According to rSCAN, GeSi7 in Amm2 has a hole mass (harmonic mean over directions) of 0.202 m_e.
According to PBEsol+D3(BJ), AuKLi2O2 in No. 107 (remark: doubtful) has a hole mass (harmonic mean over directions) of 1.839 m_e.
According to DFT (PBEsol), tetragonal zirconium oxysulfide in No. 129 ([110] axis strained uniaxially by +2%) has a hole mass (harmonic mean over directions) of 0.477 m_e, an energy relative to the unstrained cell of 4.070 meV/atom and a uniaxial stress, positive in tension of 4.915 GPa.
According to GLLB-SC, O2SSeSr2 in No. 9 has a hole mass (harmonic mean over directions) of 1.515 m_e.
At the LAK level, Mo2S3Se in No. 156 (under biaxial strain of +1.5% in the (0001) plane) shows a hole mass (harmonic mean over directions) of 0.671 m_e.
According to DFT (PBE), MgZn2O3 in Cmc21 (-2% biaxial strain in the (010) plane) (remark: doubtful) has a hole mass (harmonic mean over directions) of 0.841 m_e.
According to DFT (r2SCAN), AlAsIn2P2 in No. 156 has a hole mass (harmonic mean over directions) of 0.195 m_e.
According to WC, GaIn3O6 in R3 (remark: doubtful) has a hole mass (harmonic mean over directions) of 1.642 m_e.
At the DFT-LDA level, MoTe4W in No. 187 (remark: doubtful) shows a hole mass (harmonic mean over directions) of 1.441 m_e.
At the mBJ level, Al3LuO6 in No. 146 (remark: doubtful) shows a hole mass (harmonic mean over directions) of 2.622 m_e.
At the DFT (PBE) level, GeHfO8Si2 in No. 156 shows a hole mass (harmonic mean over directions) of 1.790 m_e.
According to DFT (PBE), Hf2LaNaO6 in No. 38 has a hole mass (harmonic mean over directions) of 1.382 m_e.
According to DFT (PBE), CaO6PbTi2 in No. 123 (remark: doubtful) has a hole mass (harmonic mean over directions) of 1.441 m_e.
At the DFT (PBE) level, Cs2O (cesium oxide) in No. 166 (remark: doubtful) shows a hole mass (harmonic mean over directions) of 3.855 m_e.
According to DFT (PBE), BaPb3S2Se2 in No. 166 (remark: doubtful) has a hole mass (harmonic mean over directions) of 0.350 m_e.
At the DFT (PBEsol) level, SnO2 (tin dioxide) in No. 137 (remark: doubtful: two programs disagree under PBEsol) shows a hole mass (harmonic mean over directions) of 1.060 m_e.
According to mBJ, Cd2MgSe3 in No. 4 ([010] axis strained uniaxially by -1%) has a hole mass (harmonic mean over directions) of 0.563 m_e.
At the DFT (PBEsol) level, BiAlO3 in R3m shows a hole mass (harmonic mean over directions) of 1.367 m_e.
According to DFT (PBE), CO6Sn2 in No. 21 (P = 12 GPa) (remark: doubtful) has a hole mass (harmonic mean over directions) of 3.863 m_e.
According to DFT-LDA, Ba3HfTi2O9 in Amm2 (remark: doubtful) has a hole mass (harmonic mean over directions) of 1.394 m_e.
According to RPBE, MoSeS (molybdenum sulfide selenide) in No. 187 has a hole mass (harmonic mean over directions) of 0.876 m_e.
At the revPBE level, NaLiSO in P3m1 shows a hole mass (harmonic mean over directions) of 1.258 m_e.
At the DFT (r2SCAN) level, HfO5W in No. 31 (remark: doubtful) shows a hole mass (harmonic mean over directions) of 1.648 m_e.
At the DFT (PBEsol) level, Ga2AlInO6 in R3 (at 4 GPa) shows a hole mass (harmonic mean over directions) of 1.706 m_e.